## ZnInGaO4 (R3m), K on In's site, ordered model, charge -2, no free-carrier scattering, 1e20 defects/cm³, 300 K, relaxation-time approximation
HSE06 (partly with r2SCAN force constants) + T-matrix and Boltzmann transport results
remark: the same calculation in r2SCAN missed its lab check on dopants that give free carriers; the defect's scattering is probably a little low; the real, disordered material conducts heat much less well
frequency at which the cumulative κL reaches 50% of its total: 1.7 THz
mean free path below which phonons carry 50% of the heat: 170 nm

## Ag at the hcp Ru Σ13 (31-40)[0001] symmetric tilt boundary, solute coverage of one atom per 0.83 nm²
r2SCAN results
remark: not checked against measurements; the host has moments that may be an artifact
surface binding energy of the solute relative to a substitutional site in bulk Ru, negative for binding, at the most stable site on either fracture surface: -2.58 eV